DFT results

1. TaNbSi2 (R-3m, rhombohedral): TPSS (remark: doubtful: it includes the strain energy of another functional's geometry) ΔEf -0.1 eV per atom